SevenNet-0 (machine-learned potential) run on Pt3In7 [Im-3m] finished: E_f = -0.44 eV/atom
LDA+U run on iron(II) metasilicate [No. 15], spins antiparallel between neighbouring (001) planes finished: maximum local spin moment = 3.595 μB
PBE+U run on iron chromium fluoride FeCrF5 [No. 2] finished: a-axis lattice constant = 5.398 Å, length of lattice vector b = 5.403 Å, c = 7.577 Å
MACE-MPA-0 (machine-learned potential) run on CSi2N4 [No. 11], -1% [010] uniaxial strain (remark: without LO-TO splitting) finished: ω_max(Γ) = 948 cm-1
rSCAN run on Ca3TiCAs2 [P-6m2] finished: total magnetic moment per atom = 0.20 μB per atom
r2SCAN+D3(BJ) run on Ga2In2SSe3 [No. 156], under biaxial strain of -2% in the (0001) plane finished: hole eff. mass (directional harmonic avg.) = 0.466 mₑ, strain energy per atom = 7.239 meV atom⁻¹, average in-plane stress (σxx + σyy)/2 (tensile > 0) = -2.239 GPa
LDA run on Co2Al [P-3m1] (remark: doubtful: it includes the strain energy of another functional's geometry) finished: E_f = -0.34 eV/atom
PBE+U run on niobium titanium oxide NbTiO4 [No. 123] finished: calculated E_gap = 0.00 eV